Computed values

[DFT (r2SCAN)] 4H-silicon carbide in P63mc, Cr interstitial defect (Cr_i), in the lowest-lying minimum on its diffusion path (remark: the supercell may bias an open shell's anisotropy; not checked against measurements): lowest principal value of the elastic dipole (positive if it expands the crystal) (charge 0) = 2.9 eV, middle principal value of the elastic dipole (positive if it expands the crystal) (charge 0) = 15.1 eV, highest principal value of the elastic dipole (positive if it expands the crystal) (charge 0) = 15.1 eV
[hybrid DFT (HSE06)] HfO2 in Pca21, F on O's site, in its lowest form at each charge (remark: not checked against measurements): lowest principal value of the elastic dipole (positive if it expands the crystal) (charge -1, Fermi level at the valence band top) = -1.4 eV, middle principal value of the elastic dipole (positive if it expands the crystal) (charge -1, Fermi level at the valence band top) = 4.6 eV, highest principal value of the elastic dipole (positive if it expands the crystal) (charge -1, Fermi level at the valence band top) = 15.7 eV
[DD-r²SCAN] alpha-aluminum oxide, Cd-on-Al substitution (Cd_Al), most favourable atomic arrangement for each defect charge (remark: not checked against measurements): lowest principal value of the elastic dipole (positive if it expands the crystal) (charge -1, Fermi level at the valence band top) = 11.1 eV, middle principal value of the elastic dipole (positive if it expands the crystal) (charge -1, Fermi level at the valence band top) = 26.4 eV, highest principal value of the elastic dipole (positive if it expands the crystal) (charge -1, Fermi level at the valence band top) = 26.4 eV
[DFT (r2SCAN)] HfZrO4 in Pc, C on O's site next to Si on Hf's site, an ordered alloy, in its lowest form at each charge (remark: not checked against measurements): lowest principal value of the elastic dipole (positive if it expands the crystal) (charge -2, Fermi level at the valence band top) = 5.6 eV, middle principal value of the elastic dipole (positive if it expands the crystal) (charge -2, Fermi level at the valence band top) = 11.4 eV, highest principal value of the elastic dipole (positive if it expands the crystal) (charge -2, Fermi level at the valence band top) = 21.4 eV
[hybrid DFT (HSE06)] wurtzite aluminum nitride in P63mc, Mg-B pair (Mg_Al–B_Al), most favourable atomic arrangement for each defect charge (remark: not checked against measurements): lowest principal value of the elastic dipole (positive if it expands the crystal) (charge +1, Fermi level at the valence band top) = -3.4 eV, middle principal value of the elastic dipole (positive if it expands the crystal) (charge +1, Fermi level at the valence band top) = 2.3 eV, highest principal value of the elastic dipole (positive if it expands the crystal) (charge +1, Fermi level at the valence band top) = 6.9 eV
[hybrid DFT (HSE06)] InGaZnO4 (IGZO) in P2/m, Rh-on-Ga substitution (Rh_Ga), cation-ordered structure, lowest-energy configuration for each charge state (remark: not checked against measurements): lowest principal value of the elastic dipole (positive if it expands the crystal) (charge +2, Fermi level at the valence band top) = 4.4 eV, middle principal value of the elastic dipole (positive if it expands the crystal) (charge +2, Fermi level at the valence band top) = 8.0 eV, highest principal value of the elastic dipole (positive if it expands the crystal) (charge +2, Fermi level at the valence band top) = 11.6 eV
[hybrid DFT (HSE06)] β-gallium(III) oxide in C2/m, Nb-on-Ga substitution (Nb_Ga), most favourable atomic arrangement for each defect charge (remark: not checked against measurements): lowest principal value of the elastic dipole (positive if it expands the crystal) (charge +2, Fermi level at the valence band top) = 4.5 eV, middle principal value of the elastic dipole (positive if it expands the crystal) (charge +2, Fermi level at the valence band top) = 8.0 eV, highest principal value of the elastic dipole (positive if it expands the crystal) (charge +2, Fermi level at the valence band top) = 8.2 eV
[DD-r²SCAN] diamond cubic silicon, O-C pair (O_i–C_i), most favourable atomic arrangement for each defect charge: lowest principal value of the elastic dipole (positive if it expands the crystal) (charge +1, Fermi level at the valence band top) = -0.4 eV, middle principal value of the elastic dipole (positive if it expands the crystal) (charge +1, Fermi level at the valence band top) = 7.8 eV, highest principal value of the elastic dipole (positive if it expands the crystal) (charge +1, Fermi level at the valence band top) = 23.1 eV
[DFT (r2SCAN)] wurtzite gallium nitride, In-on-Ga substitution (In_Ga), most favourable atomic arrangement for each defect charge (remark: not checked against measurements): lowest principal value of the elastic dipole (positive if it expands the crystal) (charge 0) = 8.9 eV, middle principal value of the elastic dipole (positive if it expands the crystal) (charge 0) = 9.3 eV, highest principal value of the elastic dipole (positive if it expands the crystal) (charge 0) = 9.3 eV
[DFT (r2SCAN)] theta-copper dialuminide, S-on-Al substitution (S_Al) (remark: not checked against measurements): lowest principal value of the elastic dipole (positive if it expands the crystal) = -2.0 eV, middle principal value of the elastic dipole (positive if it expands the crystal) = -0.2 eV, highest principal value of the elastic dipole (positive if it expands the crystal) = 5.3 eV
[DFT-PBEsol] L12 scandium trialuminide, Ga-on-Al substitution (Ga_Al) (remark: not checked against measurements): lowest principal value of the elastic dipole (positive if it expands the crystal) = -0.6 eV, middle principal value of the elastic dipole (positive if it expands the crystal) = -0.6 eV, highest principal value of the elastic dipole (positive if it expands the crystal) = -0.4 eV
[hybrid DFT (HSE06)] α-quartz SiO2 in P3221, N on O's site next to interstitial Cu, in its lowest form at each charge (remark: not checked against measurements): lowest principal value of the elastic dipole (positive if it expands the crystal) (charge 0) = 1.7 eV, middle principal value of the elastic dipole (positive if it expands the crystal) (charge 0) = 3.6 eV, highest principal value of the elastic dipole (positive if it expands the crystal) (charge 0) = 5.4 eV
[hybrid DFT (HSE06)] diamond (carbon), H-As pair (H_i–As_C), most favourable atomic arrangement for each defect charge (remark: the pair may not be bound): lowest principal value of the elastic dipole (positive if it expands the crystal) (charge +1, Fermi level at the valence band top) = 34.7 eV, middle principal value of the elastic dipole (positive if it expands the crystal) (charge +1, Fermi level at the valence band top) = 37.2 eV, highest principal value of the elastic dipole (positive if it expands the crystal) (charge +1, Fermi level at the valence band top) = 66.7 eV
[DFT (r2SCAN)] hexagonal La2O3 in P-3m1, Ge on La's site, in its lowest form at each charge (remark: not checked against measurements): lowest principal value of the elastic dipole (positive if it expands the crystal) (charge -3, Fermi level at the valence band top) = 3.0 eV, middle principal value of the elastic dipole (positive if it expands the crystal) (charge -3, Fermi level at the valence band top) = 20.4 eV, highest principal value of the elastic dipole (positive if it expands the crystal) (charge -3, Fermi level at the valence band top) = 23.8 eV
[DFT (r2SCAN)] tetragonal germania, Mo-on-Ge substitution (Mo_Ge), most favourable atomic arrangement for each defect charge (remark: not checked against measurements): lowest principal value of the elastic dipole (positive if it expands the crystal) (charge +2, Fermi level at the valence band top) = 5.1 eV, middle principal value of the elastic dipole (positive if it expands the crystal) (charge +2, Fermi level at the valence band top) = 11.6 eV, highest principal value of the elastic dipole (positive if it expands the crystal) (charge +2, Fermi level at the valence band top) = 15.1 eV
[hybrid DFT (HSE06)] CuAu-I ordered In0.5Ga0.5As in P-4m2, vacancy-vacancy pair (V_Ga–V_As), chemically ordered alloy, most stable configuration at every charge state (remark: not checked against measurements): lowest principal value of the elastic dipole (positive if it expands the crystal) (charge -2, Fermi level at the valence band top) = -19.4 eV, middle principal value of the elastic dipole (positive if it expands the crystal) (charge -2, Fermi level at the valence band top) = -7.9 eV, highest principal value of the elastic dipole (positive if it expands the crystal) (charge -2, Fermi level at the valence band top) = -5.1 eV
[RPBE] CaF2-type cobalt disilicide, vacancy-P pair (V_Si–P_Si), in the lowest-lying minimum on its diffusion path (remark: not checked against measurements): lowest principal value of the elastic dipole (positive if it expands the crystal) = -7.3 eV, middle principal value of the elastic dipole (positive if it expands the crystal) = -6.6 eV, highest principal value of the elastic dipole (positive if it expands the crystal) = -5.7 eV